First-principles data

## polar orthorhombic (Pca21) ZrO2 with Sc on 12.5% of the cation sites and F on 6.25% of the anion sites, stress-free, one quasi-random Zr28Sc4O60F4 cell
r²SCAN+rVV10 results
cell volume divided by the number of cation sites: 33.85 Å^3
average polar anion displacement relative to the fluorite structure: 0.286 Å

## Mo [Im-3m], jump of one solute Mg atom into a neighboring Mo vacancy, 2.73 Å jump with fractional vector 0.5, 0.5, 0.5
RPBE + a wind-force scattering model results
remark: the same calculation in r2SCAN missed its lab check; the calculated sign isn't robust; its sign is often wrong in transition metals
electromigration wind-force coefficient K, Z*_wind × ρ, with j parallel to the jump vector (negative = force in the direction of electron flow): 20 micro-ohm cm

## AlN(10-10), with one NH2 on each top Al and one H on each top N, reaction N-H* + AlMe3 → N-AlMe2* + CH4 (first ligand exchange), 0.93 nm² cell
transition-state theory on rev-vdW-DF2//r²SCAN+rVV10 results
remark: r2SCAN+rVV10 missed its lab check on barriers; a higher saddle may lie on the way; other bonds change too
lg(k/s⁻¹), adsorbed state → TS, at 100 °C: -0.4
lg(k/s⁻¹), adsorbed state → TS, at 200 °C: 2.3
lg(k/s⁻¹), adsorbed state → TS, at 300 °C: 4.0
lg(k/s⁻¹), adsorbed state → TS, at 400 °C: 5.2

## polar orthorhombic (Pca21) Hf0.5Zr0.5O2 with Al on 12.5% of the cation sites and F on 6.25% of the anion sites, stress-free, one quasi-random Hf14Zr14Al4O60F4 cell, lowest unconstrained path found for polarization reversal in 32 formula units
r²SCAN+rVV10 results
remark: not checked against measurements; a more distorted form of the stress-free polar phase is lower
polarization reversal barrier: 40.9 meV per formula unit

## transition state (TS) of NH3(g) + Si(OH)(OSiH3)3(g) → H2O(g) + Si(NH2)(OSiH3)3(g), singlet path; second reactant: a molecular model of a lone silanol; surface modeled: silica
ωB97X-D3(BJ) results
breaking hydrogen–nitrogen bond distance: 1.04 Å
MBO of the breaking H–N bond: 0.88
breaking silicon–oxygen bond distance: 2.30 Å
MBO of the breaking Si–O bond: 0.26
incipient H–O bond distance: 1.78 Å
Mayer bond order of the forming H-O bond: 0.10

## NH2/NH-terminated β-Si3N4(0001) with 6.0 NH2 nm⁻² and 6.0 NH nm⁻², C atom (in C6H20N4Ta; bonded to 3 H and N; one of 6 alike) of the adsorbed product of the step N-Ta(NMe2)4* + NH3 → N-Ta(NH2)(NMe2)3* + HNMe2 (earlier: Ta(NMe2)5 binds at N-H and loses NMe2 as HNMe2), coverage 0.67 per nm²
r²SCAN on r²SCAN+rVV10 geometries results
remark: the product may have lower forms
ground-state QTAIM charge of C: 0.40 e
Bader charge on core-ionised C, counting the hole's positive charge: -0.74 e
increase in the adsorbate's Bader electron population with the core hole (an overestimate of the charge transfer): 0.12
CLS_max − CLS_min for C 1s over like atoms (initial state): 0.37 eV

## electron-impact fragmentation of FSO3H gas into the cation SO2(OH)⁺ and the atomic anion F⁻, parent molecule: fluorosulfonic acid
CCSD(T)//ωB97X-D3(BJ) results
remark: not checked against measurements
thermochemical onset at 0 K: 10.74 eV

## Pca21-phase ZrO2 in which Si fills adjacent cation planes normal to b in turn, on 6.25% of the cation sites, stress-free, Zr30Si2O64 cell
HSE06 on r²SCAN+rVV10 geometries results
remark: not checked against measurements
calculated bandgap energy (counting any defect levels): 5.42 eV

## anatase TiO2 (101) surface without adsorbates, etch step *Ti + *OH + HBr(g) → *Ti-Br + H2O(g) (HBr turning OH into H2O; once the site has reacted with 1 HBr), 1.16 nm² cell
rev-vdW-DF2//r²SCAN+rVV10 results
remark: not checked against measurements
pre-reaction adsorption energy (negative = favorable): -0.68 eV
reaction energy from separated reactants to separated products: 0.05 eV
energy of reaction from infinitely separated reactants to surface-bound products prior to desorption: -0.62 eV
E_des of the gaseous product: 0.66 eV

## a-In–Ga–Zn–O with cation ratio In:Ga:Zn = 3:1:2, Ga atom (bonded to 4 O at 1.80 to 1.89 Å), defect-free, quenched sample 7
HSE06 on r²SCAN geometries results
remark: such values missed their lab check; a learned potential made the glass
⁷¹Ga quadrupolar coupling constant C_Q: 5.7 MHz

## R3m phase of InGaZnO4 with niobium impurities occupying 6.25% of the gallium lattice sites (7.7×10²⁰ per cm³), crystal with Ga and Zn in separate layers, periodic array of neutral dopants, at the undoped r2SCAN lattice, site symmetry m, no spin-orbit coupling
TASK on r²SCAN geometries results
remark: not checked against measurements; another form is close in energy, and other methods may prefer it
supercell magnetic moment per dopant atom: 1.02 Bohr magnetons
magnetic moment of the niobium atom: 0.82 Bohr magnetons
contribution of Nb's neighbours to the magnetic moment: -0.01 Bohr magnetons

## a-In–Ga–Zn–O with cation ratio In:Ga:Zn = 1:3:6, O atom (bonded to 1 In and 3 Zn; 3.07 Å from the defect) at an O vacancy (charge 0; the missing O was bonded to 1 In, 1 Ga and 1 Zn; nearest metals Ga at 1.7 Å, In at 1.8 Å, Zn at 2.5 Å, Zn at 3.3 Å and Zn at 3.5 Å)
r2SCAN results
remark: not checked against measurements; a learned potential made the glass; with the core hole its sign may differ
O 1s binding energy shift in the initial-state approximation, relative to the O mean in the pristine film: -0.17 eV
initial-state ΔBE(O 1s) vs. the same atom without the defect: -0.12 eV

## self-trapped holes (peroxide, charge state +2) in amorphous In-Ga-O (In:Ga = 3:1), on atoms within a few Å of an O site at the top of the valence band, originally bonded to In at 2.02 Å, In at 2.05 Å, In at 2.10 Å, Fermi level at the conduction band minimum, against the perfect film
HSE06 results
remark: a learned potential made the glass; not checked against measurements, and a related check on crystals missed; one site in one model
E_form, charge state +2: 2.73 eV

## adsorbed BI2 on Cu(111)
rev-vdW-DF2 results
remark: some starts fell apart, so it may be short-lived
nearest surface Cu distance from adsorbate I: 2.75 Å
nearest surface Cu distance from adsorbate B: 2.08 Å
longest intra-adsorbate I-B bond length: 2.29 Å

## RuH2(PF3)2* → RuH(PF3)2* + H* on the Al-terminated RuAl(100) surface
harmonic transition-state theory on RPBE//rev-vdW-DF2 results
log₁₀ of the forward rate constant k_f (s⁻¹) at 200 °C: -0.4
log₁₀ of the forward rate constant k_f (s⁻¹) at 300 °C: 2.0
log₁₀ of the forward rate constant k_f (s⁻¹) at 400 °C: 3.8
log10(k_rev/s⁻¹) at 300 °C, per site at unit coverages: 6.5

## adlayer of NH2 on the Si termination of CoSi2(111), 1.12 nm² cell
rev-vdW-DF2 results
remark: the surface itself rearranges; may be far too high, as forms that rebuild the surface were set aside
Φ(θ = 17.0 nm⁻²): 2.52 eV
mean atoms-in-molecules (Bader) net charge per adsorbate at 17.0 per square nanometre: -0.73 e

## the gas-phase reaction W(OMe)6 + NH3 → W(NH2)(OMe)5 + MeOH
PBE0-D3(BJ) results
remark: not checked against measurements
ΔH(298 K) of reaction: 44.6 kJ/mol
entropy of reaction at 298 K and 1 bar: 15 J/(mol K)

## [Ru(NH2OH)3(H2O)3]3+ cation in aqueous media, octahedral, doublet, ligand bound by 2 O on N and 1 amine N, protonated at O on N and amine N ×2; ligand, in any protonation state: hydroxylamine
ωB97M-V/SMD//B3LYP-D4 with no outer waters results
E_HOMO: -9.999 eV
LUMO energy (may be a diffuse state): -0.999 eV
continuum-model energy of solvation: -1790.7 kJ/mol
dipole moment about the center of mass: 8.56 D

## the aqueous equilibrium [Pb(H2O)6]²⁺ + C2H3O2⁻ ⇌ [Pb(C2H3O2)(H2O)3]⁺ + 3 H2O, ligand, in any protonation state: acetate
PBE0-D3(BJ)/SMD//B3LYP-D4 with 12 explicit outer waters results
remark: the same calculation in ωB97M-V/SMD missed its lab check; the method's mean absolute error on like measurements is 2.2 log units
base-10 logarithm of the binding constant K at 25 °C: 3.2

## FSG (SiOF) with 7 at.% F (modeled as Si36F8O68), one Xe atom, at one cell's bottleneck, in a ring of 7 Si and 7 O atoms, centred 2.47 Å from the nearest atom of the undisturbed glass, closest contact Xe to O 2.94 Å
transition-state theory on r²SCAN+rVV10 results
remark: not checked against measurements; the glass is a bond-switching model; uncertain by an order of magnitude or more; a real film may be far more permeable
common logarithm of that cell's permeation coefficient in mol/(m s Pa) for a dilute gas at 25 °C: -36.6
common logarithm of that cell's permeation coefficient in mol/(m s Pa) for a dilute gas at 200 °C: -28.5
common logarithm of that cell's permeation coefficient in mol/(m s Pa) for a dilute gas at 400 °C: -24.3
common logarithm of that cell's permeation coefficient in mol/(m s Pa) for a dilute gas at 900 °C: -20.1

## dissociative ionization of gaseous Rh(OH) by electron impact yielding Rh⁺ + OH + 2 e⁻
CCSD(T)//ωB97X-D3(BJ) results
remark: not checked against measurements; an atom's spin-orbit lowering may be too small
thermochemical onset at 0 K: 10.45 eV

## gas-phase electron-impact dissociative ionization e + PH2(SiH3) → PH2⁺ + SiH3 + 2e
PBE0-D3(BJ)//ωB97X-D3(BJ) results
remark: not checked against measurements
thermochemical onset at 0 K: 12.94 eV

## tetragonal perovskite TiBaO3, F interstitial defect
HSE06 results
remark: the perfect host is probably unstable at 0 K; a lower state may be missing; a further charge may be stable; this method missed its lab check
lowest value of q among the stable charge states: -1 e

## (101)-oriented α-cristobalite SiO2 with a single-silanol surface concentration of 4.9 × 10¹⁴ cm⁻², surface O atom (bonded to H and Si, and to Hf of the adsorbate; level with the adsorbate-free surface's top heavy atom) beside the adsorbed product of the step O-HfBr3* + H2O → O-HfBr2(OH)* + HBr (earlier: HfBr4 binds at O-H and loses Br as HBr), coverage 0.61 per nm²
PBEsol ΔSCF on r²SCAN+rVV10 geometries results
remark: its lab check passed, but had no case like this; the product may have lower forms
binding energy E_b of the oxygen 1s level with respect to the vacuum level of the surface without adsorbates (calibrated to one measured line): 539.08 eV
ΔBE(O 1s) vs. the substrate peak: 1.14 eV